Calculated properties

At the DFT (r2SCAN) level, La4CuO7 [C2/m] shows a formation energy per atom of -3.28 eV/atom. At the PET-MAD-S 1.6 (machine-learned potential) level, Y3CuSe6 [P-1] (+2% axial strain in the [001] direction) shows a volume of 25.6 Å3/atom.